Simulation summary

formula; space group; system; method; remark; result
free pair of neutral boron and osmium atoms; -; lowest-energy state found, with respect to the isolated atoms; scalar-relativistic Hartree-Fock; "not checked against measurements; lacks spin-orbit coupling, which matters here"; "interaction potential at an internuclear distance of 1.3 Å 6.621 eV; interaction potential at an internuclear distance of 1.4 Å 2.683 eV; interaction potential at an internuclear distance of 1.5 Å 0.396 eV"
adlayer of EtCp on Si-terminated CoSi2(111); -; 1.12 nm² surface supercell; rev-vdW-DF2; "the surface itself rearranges; the thin slab's top layer has slid"; "work function at a coverage of 4.5 per nm² 3.92 eV; q_Bader per adsorbate (average, 4.5 nm⁻²) -0.95 e"
gas-phase dissociative ionization e⁻ + Rh(hfac)(CO)2 → Rh(hfac)(CO)⁺ + CO + 2 e⁻; -; hfac: hexafluoroacetylacetonato; B2GP-PLYP-D3(BJ)//ωB97X-D3(BJ); not checked against measurements; thermochemical threshold at 0 K 11.05 eV
W(C2H5)F4 on the (110) surface of tungsten; -; -; optB88-vdW//rev-vdW-DF2; "the same calculation in rev-vdW-DF2 missed its lab check; some starts fell apart, so it may be short-lived"; ΔEf [W(s), CH4(g), HF(g), H2(g) reference] -3.28 eV
monoclinic ZrO2; P21/c; interstitial H next to interstitial O, charge 0, spin 1/2, about C1 symmetry; HSE06; this charge is never the stable one; "total hydrogen spin population 0.00 electrons; total oxygen spin population 1.02 electrons; total zirconium spin population -0.02 electrons"
reaction ZrI4* + SiCl3* → ZrI3* + SiCl3I* on Si-terminated ZrSi2(021) (axes c < a < b); -; -; harmonic transition-state theory on r²SCAN+rVV10//rev-vdW-DF2; "the same calculation in rev-vdW-DF2 missed its lab check on barriers; close to its periodic image, so may depend on the cell's size"; "log10 of the forward reaction rate per site in s⁻¹ at unit coverages and 200 °C 1.6; log10 of the forward reaction rate per site in s⁻¹ at unit coverages and 300 °C 3.7; log10 of the forward reaction rate per site in s⁻¹ at unit coverages and 400 °C 5.2"
the gas-phase dissociation Ti(NMe2)2(OH)2⁻ → Ti(NMe2)(OH)2 + NMe2⁻; -; -; ωB97M-V//ωB97X-D3(BJ); not checked against measurements; 0 K dissociation energy 2.93 eV
InGaZnO4 in the amorphous phase; -; "Zn atom (neighbours O at 1.92, 1.98 and 2.14 Å; H at 1.64 Å; nearest metal Zn at 2.72 Å; 1.64 Å from the defect) at an O vacancy holding one H (charge -1; as H on metal; the missing O was bonded to 2 In, 1 Ga and 1 Zn; nearest metals In at 1.6 Å, In at 2.0 Å, Zn at 2.2 Å, Ga at 3.3 Å and Ga at 3.4 Å)"; r²SCAN ΔSCF; "not checked against measurements; a learned potential made the glass; metals trap two of the electrons, and in HSE06 such forms are almost never as stable as charge +1; without the cell's charged background, about 0.2 eV higher per unit of positive charge"; Zn 2p core-level binding energy shift relative to the Zn average in the defect-free film 0.11 eV
[Ni(C2H3O3)(H2O)4]⁺(aq); -; "octahedral, triplet, ligand bound by 1 alcohol OH and 1 carboxyl O, protonated at coordinated alcohol O; ligand, in any protonation state: glycolate"; B3LYP-D4/C-PCM with no outer waters; -; "bond length r(Ni–O) to the ligand's carboxyl group 2.017 Å; bond length from Ni to the ligand's alcohol OH 2.084 Å; shortest Ni–OH2 bond length 2.086 Å; d_max(Ni–OH2) 2.104 Å"
Ru (0001), bare; -; "reaction Ru(chd)(CO)3 → Ru(chd)(CO)2* + CO* (Ru(chd)(CO)3 = tricarbonyl(1,3-cyclohexadiene)ruthenium) at a full inhibitor layer of pyridine (bound by pyridine → pyridine*; 2.5 per nm²), 1.57 nm² supercell, gas pressure 10 Pa"; transition-state theory on rev-vdW-DF2//r²SCAN+rVV10; "not checked against measurements; from a constrained structure, not a true saddle; the inhibitors move aside, over an unknown barrier; the rate leaves out the wait in a deeper state, so may be far too fast; the top may be a constrained point on the way into the layer; with estimated vibrations"; "log10 of the net rate per site in s⁻¹ at 150 °C, ignoring competing reactions -13.0; log10 of the net rate per site in s⁻¹ at 250 °C, ignoring competing reactions -11.2; log10 of the net rate per site in s⁻¹ at 350 °C, ignoring competing reactions -10.0"
gas-phase reaction AlH2I → AlH2 + I; -; -; a collision-limit estimate on ωB97M(2)//PBE0-D3(BJ) with Lindemann falloff; not checked against measurements; log₁₀ kub (s⁻¹), upper bound at T = 300 °C and p(N2) = 100 Pa -20.0
Cr adatom on freestanding h-BN monolayer with a B vacancy, biaxially stretched by 2%; -; at its adsorption site; r²SCAN+rVV10; -; "net Bader charge of Cr 1.47 e; Cr magnetic moment (Hirshfeld) 2.80 μB; total magnetization 3 μB; shortest Cr–N distance d_min 1.82 Å"
pair of bare W(110) and, as its reference, amorphous SiO2 with 4.1 OH/nm²; -; "initial uptake of Hf(NO3)4 after the inhibitor acetylacetone (enol) (100 Pa; a full layer wherever it stays), precursor gas at 10 Pa"; transition-state theory on rev-vdW-DF2//r²SCAN+rVV10 (no better than guessing on published processes); "this method missed its lab check on sticking probabilities; first steps on ideal surfaces, not a film's selectivity; one patch of a glass that a learned potential made; the slab has a lower form; this approach missed its lab check on selectivity; uptake on W(110) may be too high"; "log10 of the ratio of the uptake rate on W(110) to that on SiO2 at 150 °C 4.7; log10 of the ratio of the uptake rate on W(110) to that on SiO2 at 250 °C 5.0; log10 of the ratio of the uptake rate on W(110) to that on SiO2 at 350 °C 5.2"
Ru(CH2CHCHCH2)(CO)2 + NH3 → RuH(CH2CHCHCH2)(NH2)(CO)2 (gas phase, oxidative addition); -; -; ωB97X-D3(BJ); a species has a lower, rearranged form; Hirshfeld atomic charge q(Ru) in the product 0.32 e
splitting of chemisorbed AlBr2Cl into adsorbed AlBrCl and a bromine adatom on Al-terminated Al3Ti(110); -; -; optB88-vdW//rev-vdW-DF2; this method puts whole depositions too far uphill; reaction energy with each species adsorbed separately 0.12 eV
O vacancy near the interface of monoclinic HfO2(001) on amorphous SiO2; -; 5.9 Å into the monoclinic HfO2 from interface 1, total charge +2, reaction: H in the O vacancy + H on a nearby anion → the vacancy + H2; HISS; "one path at one site in one model; not checked against measurements"; reverse activation energy 0.13 eV
(0001) surface of β-Si3N4 covered with NH2 (6.0 nm⁻²) and NH (6.0 nm⁻²); -; "reaction N-SiH(NMe2)2* + NH2 → N-Si(NMe2)2* + NH3 (hydrogen abstraction by a radical; following N-H* + SiH(NMe2)3 → N-SiH(NMe2)2* + HNMe2; the grafted Si is bonded to one NH of the surface), 1.50 nm² surface cell"; r²SCAN+rVV10; -; zero-point contribution to the reaction energy, with reactants and products each at infinite separation 0.16 eV
an N dangling bond (backed by three Ga) near the interface of Si3N4 on the polar faces of GaN; -; 0.8 Å into the GaN from interface 2, the N face, (000-1), of GaN against Si3N4, total charge 0, reaction: N• + H2 → N-H + H; RPBE; "one path at one site in one model; the released atom ends up bonded, not free; the reactants have a lower arrangement; not checked against measurements"; ETS − EIS 0.18 eV
interstitial O in amorphous In-Zn oxide (In:Zn = 1:3); -; at a site where it rests at charge 0 as a peroxide ion, with O bonded to Zn at 1.98 Å, In at 2.13 Å, and O bonded to Zn at 1.95 Å, Zn at 2.16 Å, Zn at 2.19 Å; HSE06; "a learned potential made the glass; not checked against measurements, and a related check on crystals missed; the RPA puts such levels lower in energy; one site in one model"; (0/2−) transition level below the conduction band 0.76 eV
α-quartz SiO2(10-10) with 7.6 vicinal silanols per nm²; -; etch step (*O)3SiF + HF(g) + H2O(g) → (*O)2SiF2 + *OH + H2O(g) (HF breaking the Si-O back bond, with H2O as the proton's relay), surface unit cell of 1.31 nm²; HSE06-D3(BJ)//r²SCAN+rVV10; "not checked against measurements; the reference surface relaxed to a lower form"; "initial-state coadsorption energy E_coads for both molecules (negative values indicate binding) -1.35 eV; reaction energy at infinite separation of both reactants and products 0.22 eV; lowest reaction energy found among the sites, separated reactants to separated products -0.27 eV; E(adsorbed products) − E(separated reactants) -0.24 eV"
free pair of neutral sodium and mercury atoms; -; lowest-energy state found, with respect to the isolated atoms; scalar-relativistic Hartree-Fock; not checked against measurements; "interaction potential at an internuclear distance of 1.2 Å 51.10 eV; interaction potential at an internuclear distance of 1.3 Å 34.20 eV; interaction potential at an internuclear distance of 1.4 Å 23.26 eV; interaction potential at an internuclear distance of 1.5 Å 16.13 eV; interaction potential at an internuclear distance of 1.6 Å 11.38 eV; interaction potential at an internuclear distance of 1.8 Å 5.928 eV"
cubic AsGa; -; beryllium on the gallium site next to an interstitial hydrogen atom, charge 0, C3v symmetry, local vibrational mode: the 3rd highest of 4, a bend or wag of H across its bonds to As and Be, 2-fold degenerate; r2SCAN; less sure, as it changed much in a smaller cell; vibrational frequency in the harmonic approximation 377 cm-1
sulfur at the coincidence-lattice interface of iridium (111) with the nitrogen-terminated (111) face of TiN; -; one solute per 1.02 nm² of interface, lattice-matched at 16:13 surface cells with a 13.9° twist, mismatch strain of 0.8% and 0.8% taken up by TiN; PBEsol; "not checked against measurements; an idealized interface, with no sites tried inside the TiN"; energy change on moving the solute from a substitutional site in bulk Ir to the most stable segregation site -2.26 eV
non-crystalline In–Ga–Zn oxide with [In]:[Ga]:[Zn] = 1:2:1; -; "Ga atom (neighbours O at 1.80, 1.85 and 1.89 Å; nearest metal Ga at 2.83 Å; 1.79 Å from the defect) with the most spin in its sphere at an O vacancy (charge +1; the missing O was bonded to 3 Ga; nearest metals Ga at 1.8 Å, Ga at 1.8 Å, Ga at 2.4 Å, Ga at 3.3 Å and Zn at 3.4 Å)"; r2SCAN; "not checked against measurements; a learned potential made the glass; this method's Ga and In couplings were 30 to 70% too small in two measured radicals; the isotropic part lacks core polarization; this form is never the stable one in HSE06"; "A_iso(⁶⁹Ga) 1176 MHz; smallest-magnitude principal value of the ⁶⁹Ga hyperfine tensor 1117 MHz; principal ⁶⁹Ga hyperfine coupling constant of intermediate magnitude 1120 MHz; principal ⁶⁹Ga hyperfine coupling constant of largest magnitude 1292 MHz"